Calculated properties

* tetragonal SrTiO3 in I4/mcm, vacancy of Ti next to interstitial H, charge -3, atom: Sr with 12 O at 2.55 to 3.01 Å, 3.2 Å from the defect: r²SCAN ΔSCF (remark: such values missed their lab check, which had only other elements) Sr 3d core-level shift relative to the perfect crystal 0.04 eV, Sr 3d initial-state CLS vs. defect-free bulk 0.04 eV, final-state relaxation contribution to the Sr 3d BE shift from the perfect-lattice value 0.00 eV